Calculated properties

With r2SCAN molecular dynamics, we obtain for a recoiling P atom in GaP (F-43m) (bonded to 4 Ga, 144-atom cell at 0 K, kicked along [0.75 0.4 1], 54° from pointing at a bonded neighbour, on a line that passes 1.3 Å from the P atom 3.6 Å ahead, one trajectory after a recoil of 14.3 eV) an E_pot(t = 40.03 fs) − E_pot(perfect crystal) of 10.23 eV, an E_pot(t = 59.93 fs) − E_pot(perfect crystal) of 10.17 eV, an E_pot(t = 89.48 fs) − E_pot(perfect crystal) of 11.90 eV, an E_pot(t = 130.52 fs) − E_pot(perfect crystal) of 10.83 eV, an E_pot(t = 196.71 fs) − E_pot(perfect crystal) of 11.30 eV and an E_pot(t = 290.14 fs) − E_pot(perfect crystal) of 11.31 eV.